formula; system; functional; remark; result
the transition state for diffusion of P into the Rh(100) surface; 1.7 P atoms/nm², between its most stable site on the surface and that 2.15 to 4.3 Å deep; rev-vdW-DF2; the saddle leads to a state with a displaced host atom; "wavenumber ν̃ of the lower of two localised P modes across the path in a static lattice 422 cm^-1; higher frequency of the two P modes orthogonal to the reaction coordinate in a rigid host 507 cm^-1"
phosphorus interstitial in the subsurface region of PtSi(011) (Si-terminated); axes b < a < c, 1.3 P atoms/nm², most stable site up to 2.37 Å deep; rev-vdW-DF2; metastable, as a structure with a displaced host atom lies over 1 eV lower; "frozen-host frequency of the lowest-lying of the three vibrational modes of the phosphorus atom 232 cm^-1; second lowest of the three P normal-mode frequencies in a rigid host 307 cm^-1; highest of the three vibrational frequencies of P (host atoms fixed) 382 cm^-1"